Task: estimate the HSE06 (relaxed in HSE06) result for an O vacancy holding one H in amorphous In-W-Zn oxide (In:W:Zn = 3:1:2) (mean over sites) (remark: a learned potential made the glass; not checked against measurements).
Answer: reaction energy per H for filling the vacancy from H2 gas (negative = favorable), charge state 0 when empty and +1 when filled, Fermi level at the CBM 0.28 eV and reaction energy per H for filling the vacancy from H2 gas (negative = favorable), charge state +2 when empty and +1 when filled, Fermi level at the CBM -0.82 eV